Computed values

Within LDA, Co2ZrSi2 in I4/mmm, no. 139 (-2.25% uniaxial strain parallel to [110]) is found to have a density of states within about 0.2 eV of the Fermi level of 0.471 states/eV per atom, an energy relative to the unstrained cell of 7.166 meV/atom and a uniaxial stress, positive in tension of -8.445 GPa.

NiW in R-3m, no. 166 was studied in PBE, where its lowest optical phonon at the zone centre (negative if imaginary) equals 113.8 cm⁻¹.

Within RPBE, a two-dimensional crystal of MnBi2Te4 is found to have an ionization energy of 4.71 eV.

Within MACE-MPA-0 (machine-learned potential), ScAlO3 in C2/m, no. 12 is found to have a lowest optical phonon at the zone centre (negative if imaginary) of 102.3 cm⁻¹.

Within PBE, CrMoO6 in P2_1/m, no. 11 is found to have an electron effective mass of 1.65 electron masses.

SnV4Ge5 in I-4 was studied in r2SCAN, where its volume equals 18.1 Å³ per atom.

MgZnSe2 in R-3m was studied in PBE, where its lattice constant a equals 3.850 Å, its lattice constant c equals 18.84 Å, its density equals 5.100 g/cm³ and its mean distance to the nearest neighbour equals 2.707 Å.

Pd4SnN4 in P-43m, no. 215 was studied in PBEsol, where its density of states within about 0.2 eV of the Fermi level equals 0.931 states/eV per atom.